Calculated properties

Rb₃K₂AgO₂Te (space group P4̄m2, No. 115); HSE06; energy of mixing from Rb5AgO2Te and K5AgO2Te in the P4/mmm structure: 5.913 meV/atom